Computed values

| formula | space group | functional | result |
|---|---|---|---|
| C26H26F2O2Ti | C2 | HSE06 | calculated band gap 3.75 eV |
| trigonal strontium manganese ruthenium oxide (Sr3Mn2RuO9) | P-3m1 | r²SCAN+U | 4d-projected local density of states at the Fermi level per eV per strontium atom 0.001; 3d-projected local density of states at the Fermi level per eV per manganese atom 0.39; 4d-projected local density of states at the Fermi level per eV per ruthenium atom 0.062; 2p-projected local density of states at the Fermi level per eV per oxygen atom 0.050 |
| tetragonal Sr-Ga-Al compound SrGaAl3 | I4mm | r2SCAN | C_abs/V of a small sphere in water (400–700 nm) 9.5 μm²/μm³; C_abs/V of a small sphere in water (700–1350 nm) 5.2 μm²/μm³ |
| triclinic La-Fe-Al compound La4FeAl | P-1 | r2SCAN | D(EF) 0.85 per eV per atom |
| monoclinic francium antimonide (FrSb2) | C2/m | HSE06 | calculated minimum direct band gap 1.26 eV; calculated Eg (with SOC) 0.91 eV; calculated minimum vertical band gap in the presence of SOC 1.21 eV |
| V6NiAs | Pm-3 | r2SCAN | average Bader charge of V 0.49 e; average Bader charge of Ni -1.40 e; average Bader charge of As -1.54 e |
| triclinic C3H4KN9O3 | P-1 | r²SCAN+rVV10 | energy above the convex hull 457 meV per atom; E_coh 4.40 eV atom⁻¹; density ρ 1.93 g/cc |
| L21 Cu2ZnAl | - | r2SCAN | C_abs/V of a small sphere in water (400–700 nm) 11 μm²/μm³; C_abs/V of a small sphere in water (700–1350 nm) 7.5 μm²/μm³ |
| triclinic Ca3Si3O8(OH)2 | P-1 | r2SCAN | energy separation between the two highest valence bands 0.11 eV |
| orthorhombic Mg-Sn compound Mg4Sn3 | Immm | r2SCAN | plasma frequency ωp 7.57 eV; rms Fermi velocity ⟨v_F²⟩^(1/2) 11.9 ×10⁵ m/s; ρ0 × λ 10.8 ×10⁻¹⁶ Ω m²; lowest plasma frequency ωp 6.61 eV; maximum plasma energy ħω_p 8.98 eV; ρ × λ (best axis) 8.39 ×10⁻¹⁶ Ω m² |
| Nb4Mn3Ru | Pmmm | r2SCAN | D(EF) 0.36 per eV per atom |
| tetragonal cesium lanthanum telluride (CsLaTe4) | P4/nbm | r²SCAN+rVV10 | average Bader charge of Cs 0.78 e; average Bader charge of La 1.70 e; average Bader charge of Te -0.62 e |